When the B interstitial in 4H-silicon carbide (space group P63mc, No. 186) (4H polytype, charge +3, atom: B with 4 C at 1.74 Å and 6 Si at 2.30 to 2.31 Å, part of the defect) is calculated with r2SCAN, the ground-state Bader charge of B is 1.72 e.